| formula | symmetry | case | functional | remark | result | lab value |
|---|---|---|---|---|---|---|
| B2 FeCo | #221 | (111) plane strained biaxially by -2% | r²SCAN | - | density of states within about 0.2 eV of the Fermi level 0.371 states/eV per atom; mean Fermi velocity 6.214 10⁵ m/s; spin polarisation near the Fermi level -31.01 %; largest spin moment on one atom 3.065 μB; energy relative to the unstrained cell 13.56 meV/atom; mean in-plane stress, positive in tension -9.826 GPa | unstrained FeCo (Pm-3m): ordered moment = 2.9 μB (for Fe, ordered alloy, neutron diffraction and magnetometer) |
| YTaO4 | Cmc21 | - | r²SCAN | - | hole mass (harmonic mean over directions) 2.125 m_e | - |
| InPdNb3Hf | #1 | - | r²SCAN | - | density of states within about 0.4 eV of the Fermi level 0.762 states/eV per atom; shear modulus (Hill average) 43.65 GPa; Young's modulus (Hill average) 119.2 GPa; highest zone-centre vibration of the computed cell 228.3 cm⁻¹; Poisson's ratio (Hill average) 0.366; longitudinal speed of sound in a polycrystal 4.490 km/s | - |
| Mo2Zr2C3Si | #44 | - | r2SCAN+SOC | - | density of states within about 0.2 eV of the Fermi level 0.519 states/eV per atom | - |
| CoLuBN | #129 | - | MS1 | - | volume 10.7 Å³/atom | - |
| Al2CS | #115 | - | MS2 | - | electron effective mass 0.27 m_e | - |
| InCu3Y2 | #8 | - | r2SCAN+SOC | - | formation energy -0.33 eV/atom | - |
| Zn2Sc2Ba | #65 | - | r²SCAN | - | volume 27.1 Å³/atom | - |
| SnCdZnMgSe4 | #82 | - | GW (G0W0 from r2SCAN) | - | theoretical band gap 1.91 eV | - |
| GeVCSn | Cc | at 5 GPa | GGA-PBEsol | - | lowest optical phonon at the zone centre (negative if imaginary) 53.83 cm⁻¹ | - |
| ZrAgRbF6 | #149 | - | GGA-PBEsol | - | shear modulus (Hill average) 6.61 GPa; Young's modulus (Hill average) 17.93 GPa; elastic constant C11 38.32 GPa; elastic constant C12 27.77 GPa; elastic constant C13 14.94 GPa | - |
| ZnCo2ZrHf | #44 | - | r²SCAN | without LO-TO splitting | highest zone-center phonon 254 cm-1 | - |